Computed values

With r2SCAN+rVV10, we obtain for NiGeO3 (space group R32) (R32 order with 88% unlike pairs) (remark: not the ground state) a hole eff. mass (directional harmonic avg.) of 1.968 m0 and a max. atomic spin moment m$_s$ of 1.663 Bohr magnetons.
Calculations on C$_3$H$_3$BrN$_2$S$_3$ (space group No. 11) with rVV10 yield a formation energy per atom of 0.09 eV/atom.